First-principles data

| crystal | space group | theory | enthalpy of formation [eV per atom] |
|---|---|---|---|
| LaTaSe3 | C2/m | r2SCAN meta-GGA | -1.52 |
| LaTaPt2Sn2 | Pmn21 | r2SCAN meta-GGA | -0.84 |